Sc2CuAu2ZnAl2 (P-4m2) was studied in r²SCAN, where its V/N equals 16 Å³/atom. Within r²SCAN, orthorhombic Hf₂Rh₅Sb (Pbam, no. 55) is found to have a DOS at the Fermi level of 0.064 per eV per atom.